HSE06 hybrid DFT run on gallium arsenide, pair made of a Cu atom occupying a Ga lattice site and antisite Ga on the As sublattice, ground-state configuration in each charge state finished: ε(-/2-) − E_v = 0.63 eV, pressure coefficient of the (-1/-2) transition level relative to the valence band maximum = 14 meV/GPa, pressure coefficient of E_C − ε(-1/-2) = 103 meV/GPa
HSE06 hybrid DFT run on Si_Se in free-standing monolayer 1T-ZrSe2 (remark: depends on the cell's size; such values missed their lab check) finished: ε(+/0) − E_v = 0.93 eV, E_c − ε(+/0) = 0.28 eV, position of the +1/0 defect transition level relative to E_vac = -5.25 eV
HISS run on monoclinic HfO2 in P21/c, Sr on Hf's site next to a vacancy of O, on the O site with 3 Hf neighbours at a mean 2.08 Å, net spin 0 μB at charge 0 and 1 μB at charge -1 (remark: this method missed its lab check) finished: ε(0/-) − E_v = 5.00 eV, E_c − ε(0/-) = 1.57 eV
G₀W₀@r2SCAN + r2SCAN relaxation energies run on tetragonal InAlP2 in #115, Si in an interstitial position (remark: a lower state may be missing; the guest may have taken a host atom's site; a charge may not be stable; an unsure finite-size correction; not converged with the cell's size; not checked against measurements) finished: ε(4+/3+) − E_v = 0.16 eV
HISS run on tetragonal zirconium silicate in #141, vacant Si site, N↑ − N↓ equivalent to 0 μB at q = -2 and 1 μB at q = -3, higher-lying local minimum at q = -2 (remark: one charge is never the lowest (negative U); this method missed its lab check) finished: ε(2-/3-) − E_v = 2.70 eV, E_c − ε(2-/3-) = 4.72 eV
DD-r2SCAN run on 4H-SiC in P63mc, Si on C's site next to interstitial O, in its lowest form at each charge (remark: its two charges lie on unlike sites or axes; not checked against measurements) finished: ε(0/2-) − E_v = 2.92 eV, pressure coefficient of the (0/-2) transition level relative to the valence band maximum = 6 meV/GPa, pressure coefficient of E_C − ε(0/-2) = -3 meV/GPa
DD-r2SCAN run on wurtzite AlN in P63mc, S on N's site next to Sc on Al's site, in its lowest form at each charge (remark: not checked against measurements) finished: ε(+/0) − E_v = 5.44 eV, pressure coefficient of the (+1/0) transition level relative to the valence band maximum = 8 meV/GPa, pressure coefficient of E_C − ε(+1/0) = 36 meV/GPa
HSE06 hybrid DFT run on silicon, pair made of B on a lattice site and S on a lattice site, total spin moment of 0 μB in the +1 charge state and 1 μB in the 0 charge state finished: ε(+/0) − E_v = 0.85 eV, E_c − ε(+/0) = 0.29 eV